DFT results

With HSE06-D3(BJ)//r2SCAN+rVV10, we obtain for a neutral N atom on Si's site in bare Si(001)-(2×1) surface, biaxial strain +1.5% (A = 2.44 nm² per surface cell) (remark: r2SCAN+rVV10 missed its lab check; includes a rearrangement of the surface; its electronic state is in doubt; the dopant has lost some of that site's bonds) an E_seg(9→2), negative = favourable of -0.89 eV.